{"formula": "PtAg2Br6", "sg": "P-3, No. 147", "xc": "r2SCAN+rVV10, averaged at 300 K", "average hole effective mass [m0]": 2.34}
{"formula": "Cd2MgSr2", "sg": "Immm, No. 71", "case": "wavelength: 350, thickness: 10", "xc": "PBEsol", "colour coordinate b*": 11, "CIELAB chroma C*_ab": 12, "integrated solar absorptance A_sol of an optically flat surface [%]": 27, "light transmittance τ_v of a layer of thickness 10 nm under daylight illumination [%]": 55, "width of the photon-energy interval showing hyperbolic behaviour [eV]": 0.00, "polarization-dependent reflectance difference (350 nm) [points]": 4}
{"formula": "Rh5Sc3Pr4O18", "sg": "P21, No. 4", "xc": "r2SCAN", "remark": "without LO-TO splitting", "ω_max(Γ) [cm^-1]": 722}
{"formula": "MoCs2Br6", "sg": "I4/mmm, No. 139", "xc": "LDA", "absorption length at 30.4 nm (TDDFT) [nm]": 51.7, "absorption length at 58.4 nm (TDDFT) [nm]": 14.8, "reflectivity at 30.4 nm (TDDFT) [%]": 0.34, "reflectivity at 58.4 nm (TDDFT) [%]": 7.0, "1/e absorption depth at 30.4 nm normalised to that at 58.4 nm": 3.5}
{"formula": "shandite-type Pb2Pd3Se2", "xc": "r2SCAN+rVV10", "theoretical band gap E_g [eV]": 0.00}
{"formula": "ZrHfN2", "sg": "R-3m, No. 166", "xc": "r2SCAN", "net magnetization [μB per atom]": 0.00}
{"formula": "BaRaN2H2", "sg": "I41md, No. 109", "xc": "at 0 K, r2SCAN", "maximum clamped Pockels coefficient r^S [pm/V]": 13.35, "largest clamped electro-optic figure of merit n³r/ε with ε along the field [pm/V]": 6.19, "clamped n³r along the optimal direction [pm/V]": 126.4}
{"formula": "Pd2SbPo", "sg": "P-6m2, No. 187", "xc": "r2SCAN", "density [g cm⁻³]": 10.17, "E_compound − E_competing phases [meV per atom]": 30, "cohesion energy [eV/atom]": 3.57, "electronic DOS g(E_F) [per eV per atom]": 0.46}
{"formula": "Pd3BaAs4", "sg": "P6/mmm, No. 191", "xc": "r2SCAN", "formation energy from the elements [eV/atom]": -0.47}
{"formula": "HgZnSe4C4N4", "sg": "I-4, No. 82", "xc": "a fit to the RPA's screening (on r2SCAN's bands)", "inverse screening radius [Å⁻¹]": 1.18}
{"formula": "LaB2C2", "sg": "P4/mbm", "xc": "a learned potential, quasi-harmonic to first order, on a structure that the potential relaxed and DFT didn't", "MLIP-predicted c-axis CTE at 300 K [×10⁻⁶ K⁻¹]": 12.6}
{"formula": "antifluorite rubidium selenide", "sg": "Fm-3m, No. 225", "case": "temperature: 300", "xc": "r2SCAN", "κ_L,max/κ_L,min at 300 K (r2SCAN, BTE)": 1.00, "relative coherence contribution to the lattice thermal conductivity at 300 K (BTE, r2SCAN) [%]": 3, "four-phonon contribution to the total scattering rate of heat-carrying phonons at 300 K (BTE, r2SCAN) [%]": 16}